ordered Mg₀.₅Zn₀.₅F₂ (Cmmm, No. 65) by LDA => shear modulus (Hill average) 43.00 GPa, Young's modulus (Hill average) 115.5 GPa
Co₃NiCu₄ (C2, No. 5) by MACE-MPA-0 (machine-learned potential) => shear modulus (Hill average) 73.49 GPa, Young's modulus (Hill average) 191.5 GPa, Poisson's ratio (Hill average) 0.303, longitudinal speed of sound in a polycrystal 5.409 km/s, transverse speed of sound in a polycrystal 2.876 km/s, elastic Debye temperature 424.6 K
CuAu-type In₀.₅Ga₀.₅P by r2SCAN => shear modulus (Hill average) 43.62 GPa, Young's modulus (Hill average) 110.1 GPa, elastic constant C11 142.7 GPa, elastic constant C12 29.52 GPa, elastic constant C13 58.02 GPa
TaN (Fm-3m, No. 225), keeping the ZrN lattice by PET-OMat-S (machine-learned potential) => shear modulus (Hill average) 54.18 GPa, Young's modulus (Hill average) 149.9 GPa, elastic constant C11 353.2 GPa, elastic constant C12 143.9 GPa, elastic constant C44 33.72 GPa, Poisson's ratio (Hill average) 0.383; vs expt.: unstrained TaN (hcp): Young's modulus = 575.6 GPa